[r2SCAN+rVV10] rubidium gold silicide (Rb3AuSi4) (Pmmn, #59): formation energy = -0.20 eV/atom
[HSEsol] potassium gold telluride (KAuTe) (Cmcm, #63): formation energy = -0.68 eV/atom
[HSE06] strontium beryllium fluoride (SrBe2F6) (I4/mcm, #140): formation energy = -3.60 eV/atom
[r2SCAN] MgCN2 (Pnma, #62): formation energy = -0.72 eV/atom [measured: MgCN2 (R-3m): formation enthalpy = -61 kcal/mol, or -0.661 eV/atom (298 K)]
[r2SCAN] hafnium titanium carbide (HfTi2C2) (C2/m, #12): formation energy = -0.88 eV/atom
[r2SCAN+rVV10] barium mercury telluride (BaHgTe2) (Pmc2_1, #26): formation energy = -1.14 eV/atom
[r2SCAN] actinium nickel oxide (AcNiO3) (Pm-3m, #221): formation energy = -2.48 eV/atom
[r2SCAN] strontium rhodium germanide (SrRh2Ge) (R-3m, #166): formation energy = -0.65 eV/atom
[r2SCAN+rVV10] KAl(CO3)2 (R-3m): formation energy = -2.10 eV/atom
[r2SCAN+rVV10] (ClOF3)2(Cl2) (P-1, #2): formation energy = -0.51 eV/atom
[r2SCAN] Ba3Cr2O8 (R-3m): formation energy = -2.73 eV/atom
[r2SCAN] intermetallic ThPb (P6_322, #182): formation energy = -0.28 eV/atom